Simulation summary

We ran DFT-PBEsol on orthorhombic Sr₄AuInN₂ (space group Amm2) and found that its energy of formation is -0.60 eV per atom.
When alpha-Cr₂O₃ (uniaxially strained by -0.75% along [0001]) is calculated with rigid-ion Morse (force field), the energy relative to the unstrained cell is 0.439 meV/atom and the uniaxial stress, positive in tension is -1.899 GPa.
When trigonal In₂BP₂As (space group P3m1) is calculated with DFT-PBEsol, the volume is 21.4 Å³ per atom.
We ran PBE+U on orthorhombic Rb₂VOF₄ (space group Cmcm) and found that its lattice constant a is 6.167 Å, its lattice constant b is 14.71 Å and its lattice constant c is 6.778 Å.
We ran DFT-PBE on tetragonal NbW₂ (space group I4/mmm) and found that its bulk modulus is 256 GPa.
When WMo3S8 (space group Pmm2) (+3% biaxial strain in the (010) plane) is calculated with PBE+D3(BJ), the calculated smallest direct gap is 1.100 eV.
When trigonal ordered W₀.₅Mo₀.₅Se₀.₅Te₁.₅ (space group P3m1) ((0001)-plane biaxial strain: -1.5%) is calculated with rev-vdW-DF2, the volume is 23.6 Å³ per atom.
We ran GW (G₀W₀@PBE) on orthorhombic ordered Hf₀.₇₅Zr₀.₂₅O₂ (space group Amm2) and found that its calculated band gap is 6.05 eV.